Computed values

When nitrogen vacancy near the a-Al2O3/a-Si3N4 interface (0.2 Å into the amorphous Si3N4 from interface 2, at a site bonded to 2 Al + 2 Si) is calculated with HISS (remark: one site in one model; the defect moves or rebonds away from this site; includes a wider rearrangement of the stack; not converged with the cell's size; the same calculation in HSE06 missed its lab check), the effective electron correlation energy, U_eff, of the defect in charge state +2 is -1.97 eV.